DFT results

Q: What does vdW-DF give for Bi4CsRb3Sn4 (space group Cm, monoclinic) (remark: doubtful: it includes the strain energy of another functional's geometry)?
A: The energy of formation is -0.38 eV/atom.

Q: What does DFT-PBEsol give for a (100)-oriented Cr2Si2Yb surface (space group I4/mmm, tetragonal) (7.4 Å film) (remark: doubtful)?
A: The work function is 4.21 eV.

Task: estimate the DFT-r2SCAN result for neutral Vac_Zr (next to 5 N and 1 O) in N5O2Zr5 (space group C2/m, monoclinic) (36-atom cell).
Answer: mean outward shift of the defect site's first shell of neighbours 0.176 Å and largest shift of a host atom 0.342 Å

Q: What does DFT-HSE06 give for S substituting for Se in Bi2O2Se (space group I4/mmm) (1 in 5)?
A: The calculated widest gap near the Fermi level is 1.242 eV and the calculated gap between filled and empty levels is 1.242 eV.

Q: What does r²SCAN+rVV10 give for Rh_Co (next to 6 Co, 3 Cu and 3 Ni) in Co4CuNi (space group R3, rhombohedral) (1 in 16)?
A: The substitution energy is -0.02 eV.

Q: What does DFT-PBEsol give for the (110) surface of Nb4Mo (space group I4/m) (10.3 Å film)?
A: The surface energy is 2.69 J/m2.

Task: estimate the HISS result for neutral Vac_Sn in CuNb2Sn (space group P4/mmm, tetragonal) (32-atom cell).
Answer: density of states within about 0.4 eV of the Fermi level 0.386 states/eV per atom

Q: What does DFT-r2SCAN give for the (11-20) surface of Mo3Ru2Ni (space group P-6m2) (8.2 Å film)?
A: The density of states within about 0.2 eV of the Fermi level is 1.020 states/eV per atom.

Task: estimate the DFT-PBEsol result for a (11-20)-oriented MnO6PbTe surface (space group P312, trigonal) (7.7 Å film) (remark: not the ground state).
Answer: ionization energy 5.96 eV

Task: estimate the optB88-vdW result for the (010) surface of La6P5S (space group C2/m) (18.9 Å film).
Answer: density of states within about 0.2 eV of the Fermi level 0.278 states/eV per atom

Task: estimate the DFT-r2SCAN result for a neutral Co vacancy in a sheet of CoTeI (36-atom cell) (remark: doubtful).
Answer: electron affinity 4.75 eV

Task: estimate the DFT-HSE06 result for a (10-10)-oriented Mo2Zn surface (space group P-3m1, trigonal) (19.1 Å film).
Answer: density of states within about 0.2 eV of the Fermi level 0.425 states/eV per atom

Task: estimate the PET-OMat-S (machine-learned potential) result for neutral Vac_Al (site 2 of 2) in AlFe2Ga (space group Pm-3m, cubic) (32-atom cell, from the pure elements).
Answer: defect formation energy 1.98 eV

Task: estimate the r²SCAN+rVV10 result for Pb4Se2SnTe3 (space group Imm2, orthorhombic).
Answer: mean electron mass 0.15 m_e

Q: What does MS-PBEl give for CoHfZn (space group P2_1/m, monoclinic)?
A: The density of states within about 0.4 eV of the Fermi level is 0.552 states/eV per atom.

Q: What does DFT-r2SCAN give for a slab model of the (110) surface of RhTa4 (about 10 Å thick ({310} on the underlying cubic axes), with Ti for the outermost Ta)?
A: The work function is 3.72 eV.

Q: What does DFT-r2SCAN give for the (001) surface of NaH (space group Fm-3m) (11.9 Å film)?
A: The distance between the film's outermost nuclei is 9.592 Å and the shortest distance between two atoms is 2.385 Å.

Q: What does r²SCAN+SOC give for Zn_Mg in BiMg2Pd (space group P4/mmm, tetragonal) (1 in 16) (remark: doubtful: it includes the strain energy of another functional's geometry)?
A: The substitution energy is 0.51 eV.

Task: estimate the PBEsol+DMFT result for Ge2MoSi2Ti (space group F222, orthorhombic).
Answer: calculated band gap 0.00 eV

Q: What does SG4 give for neutral In_Al (site 2 of 2) in AlInN2 (space group Pmn2_1, orthorhombic) (32-atom cell, from the pure elements)?
A: The defect formation energy is 2.88 eV.

Q: What does DFT (LDA) give for Sn substituting for Cr in ScIn2CrO6 (space group R3) (1 in 4) (remark: doubtful: the moment doesn't fit the electron count, so bands are partly filled on this k-mesh)?
A: The net spin moment of the cell is 9.114 μB and the largest spin moment on one atom is 2.990 μB.

Task: estimate the DFT-r2SCAN result for a (100)-oriented CaNi4Sb2 surface (space group P4_2/mnm, tetragonal) (11.3 Å film).
Answer: mean distance to the nearest neighbour 2.502 Å, distance between the film's outermost nuclei 11.33 Å and shortest distance between two atoms 2.297 Å

Task: estimate the DFT (LDA) result for neutral Al_Co (site 2 of 2) in AlCo6Ta (space group P-6m2, hexagonal) (24-atom cell).
Answer: density of states within about 0.4 eV of the Fermi level 1.478 states/eV per atom, net spin moment of the cell 0.065 μB and largest spin moment on one atom 0.016 μB

Task: estimate the r²SCAN+rVV10 result for a (11-20)-oriented AlIn3O6 surface (space group P-6m2, hexagonal) (5.1 Å film).
Answer: surface energy 1.46 J/m2